Within DFT (PBEsol), a (110)-oriented surface of InAgLi₂ (F4̄3m) (t_film = 9.2 Å) is found to have a surface energy σ of 0.86 J/m^2.